CsFe2SiAs in No. 107, spins alternating (001) planes; optB88-vdW (remark: doubtful: it includes the strain energy of another functional's geometry); ΔE relative to the FM-initialized calculation -1.86 meV per Fe atom